DFT results

rVV10 predicts that V substituting for Mo (site 2 of 3) in TaMo3Se6Te2 in P3m1 (1 in 9) has a density of states N(E) averaged over approximately E<sub>F</sub> ± 0.4 eV of 0.413 states/eV per atom, a spin polarisation near the Fermi level of -0.64 %, a total magnetic moment per cell of 1.108 μB and a largest local magnetic moment (spin contribution) of 0.174 μB. HSE12s predicts that Zr<sub>Y</sub> in SnPdY in P-62m (Zr doping level: 11.1%) has a density of states N(E) averaged over approximately E<sub>F</sub> ± 0.4 eV of 0.306 states/eV per atom. HSE predicts that Cu<sub>3</sub>Ni (1 1 0) in P4/mmm (8.8 Å thick film) (remark: doubtful: it includes the strain energy of another functional's geometry) has a γ<sub>surf</sub> of 1.62 J/m². HSE gives PtSn2 in P21/c a calculated E<sub>gap</sub> of 0.00 eV. GGA-PBEsol gives Rb2VF2Cl4 in C2/m a magnetization M of 0.11 μB per atom. GGA-PBEsol predicts that Ir<sub>2</sub>SrAs<sub>2</sub> in I4/mmm (remark: without LO-TO splitting) has a highest optical phonon frequency at Γ of 264 cm-1. LDA predicts that VTi<sub>2</sub>Si<sub>2</sub>Ge (1 0 0) in Cmmm (10.6 Å thick film) (remark: doubtful: it includes the strain energy of another functional's geometry) has a γ<sub>surf</sub> of 1.93 J/m². OFR2 gives AlTa<sub>4</sub>C<sub>3</sub> MAX phase a density of states N(E) averaged over approximately E<sub>F</sub> ± 0.4 eV of 0.320 states/eV per atom.